{"formula": "GaAlN2", "sg": "P3m1, No. 156", "case": "-1% biaxial strain in the (0001) plane", "xc": "HSE06@PBE", "calculated smallest direct gap [eV]": 3.596}
{"formula": "SnSi5", "sg": "P2_1/m, No. 11", "case": "+1% biaxial strain in the (001) plane", "xc": "PET-MAD-S 1.6 (machine-learned potential)", "energy relative to the unstrained cell [meV/atom]": 2.230, "mean in-plane stress, positive in tension [GPa]": 1.593}
{"formula": "AuAsS", "sg": "Pnma, No. 62", "xc": "PBE", "formation energy [eV/atom]": 0.0}
{"formula": "LaNbO4", "sg": "Pmc2_1, No. 26", "xc": "r²SCAN", "electron effective mass [m_e]": 1.88}
{"formula": "RbNaPb2Br6", "sg": "P4/mmm, No. 123", "xc": "LDA", "hole mass (harmonic mean over directions) [m_e]": 0.109}
{"formula": "CdZnSn2O6", "sg": "R3, No. 146", "case": "-2.4% biaxial strain in the (0001) plane, other dimensions held", "xc": "PET-OMAD-S (machine-learned potential)", "energy relative to the unstrained cell [meV/atom]": 18.92, "mean in-plane stress, positive in tension [GPa]": -10.98}
{"formula": "BCT-ZnO", "xc": "PBE", "calculated smallest direct gap [eV]": 0.819, "measured": "ZnO (hexagonal, P63mc): band gap 3.3 eV"}
{"formula": "LiAg3Cl4", "sg": "C2/m, No. 12", "xc": "GFN1-xTB (tight binding)", "remark": "doubtful: it relaxed to a cell whose proportions differ from the given one's by over 8%", "volume [Å³/atom]": 19}